Au₆Zn₈Sn (R3̄, #148), cobalt-on-zinc substitution (6-fold site), 1 in 16 by DFT (r2SCAN) → D(E) averaged from about 0.4 eV below to about 0.4 eV above EF 0.369 states/eV per atom, spin polarization ratio near the Fermi energy -28.97 %, total spin moment per cell 1.976 μ_B, maximum atom-resolved spin moment 2.003 μ_B
CsSnBiI4Br2 (Cc) by DFT-PBEsol → electron effective mass m* 0.67 m_e
V12MoWMn2 (I4/mmm) by DFT (r2SCAN) → D(E) averaged from about 0.4 eV below to about 0.4 eV above EF 1.192 states/eV per atom, enthalpy of mixing ΔH_mix from the P4/mmm end members V₆MoMn and V₆WMn -0.304 meV/atom
LaGa₂Si₂ (P3̄m1, #164), arsenic-on-silicon substitution, 1 in 18 by DFT (r2SCAN) → D(E) averaged from about 0.4 eV below to about 0.4 eV above EF 0.355 states/eV per atom
Zr3PTe14 (P1), far pair by r2SCAN+rVV10 (remark: doubtful: it includes the strain energy of another functional's geometry) → pair interaction energy E_int (negative values indicate attraction) -0.046 eV
CaCo₄P₂ (P4₂/mnm, #136), yttrium-on-calcium substitution, 1 in 4 by DFT (LDA) (remark: doubtful: it includes the strain energy of another functional's geometry) → substitutional energy -1.0 eV
TiSnS₃Se (Imm2, #44) by hybrid DFT (HSE06) → D(E) averaged from about 0.4 eV below to about 0.4 eV above EF 0.045 states/eV per atom
InCrO2 (R-3m) by SevenNet-l3i5 (machine-learned potential) → K0 109 GPa
Hf₂NbWC₄ (010) surface (C2/m, #12), 6.3 Å film by DFT-PBEsol → vacuum work function 3.8 eV
RuPtNi₂Al₄ (P4/mmm, #123), neutral nickel vacancy (site 1 of 2), 32-atom cell by DFT-PBEsol → D(E) averaged from about 0.4 eV below to about 0.4 eV above EF 0.376 states/eV per atom
MgZrPd (P31m, #157), neutral interstitial boron atom, 27-atom cell, from the pure elements by r2SCAN+D3(BJ)+SOC (remark: doubtful: it includes the strain energy of another functional's geometry) → formation enthalpy -0.2 eV
IrCoNi₂Al₄ (I4mm, #107) by DFT-PBEsol → lowest zone-center optical phonon frequency (negative if imaginary) 136.7 cm⁻¹